First-principles data

Nitrogen substituting for selenium in K3NbSe4 in Pnma (site 4c at 0.19 0.25 0.76) was studied in r2SCAN+rVV10 with HSE06 band edges (remark: further charges may be stable), where its ZPL position for electron capture by a center of charge 0 equals 1.72 eV, its Franck-Condon shift dFC for capture of an electron by a center of charge 0 equals 0.38 eV, its avg. phonon energy (e⁻ capture at q = 0) equals 21 meV, its Huang–Rhys factor S (lower bound, electron capture, q = 0) equals 17.7, its classical barrier for nonradiative electron capture in the 0 charge state equals 1.19 eV and its vertical emission energy for radiative electron capture by the 0 state equals 1.34 eV.
Zirconium substituting for scandium in Sc2WO6 in P4_2/mnm was studied in r2SCAN with HSE06 band edges (remark: further charges may be stable), where its zero-phonon line (ZPL) for hole capture at q = 0 equals 3.17 eV, its reorganization energy for hole capture by the q = 0 defect equals 0.87 eV, its average phonon energy for hole capture in charge state 0 equals 88 meV, its lower bound on the HR factor for hole capture at charge 0 equals 9.9, its classical NMP hole-capture barrier (initial charge state 0) equals 1.52 eV and its PL band maximum ħω_max for radiative capture of a VBM hole in charge state 0 equals 2.30 eV.
Within r2SCAN with HSE06 band edges, an aluminum antisite on the germanium site in TlAlGeS3 in P2_1/m (remark: further charges may be stable) is found to have a ZPL position for electron capture by a center of charge 0 of 0.63 eV, a Franck-Condon shift dFC for capture of an electron by a center of charge 0 of 0.50 eV, an avg. phonon energy (e⁻ capture at q = 0) of 28 meV, a Huang–Rhys factor S (lower bound, electron capture, q = 0) of 17.8 and a classical barrier for nonradiative electron capture in the 0 charge state of 0.01 eV.
A silicon self-interstitial in alpha-CaSiN2 was studied in r2SCAN with HSE06 band edges, where its zero-phonon line (ZPL) for hole capture at q = -1 equals 2.62 eV, its reorganization energy for hole capture by the q = -1 defect equals 0.75 eV, its average phonon energy for hole capture in charge state -1 equals 69 meV, its lower bound on the HR factor for hole capture at charge -1 equals 10.8, its classical NMP hole-capture barrier (initial charge state -1) equals 1.18 eV and its PL band maximum ħω_max for radiative capture of a VBM hole in charge state -1 equals 1.88 eV.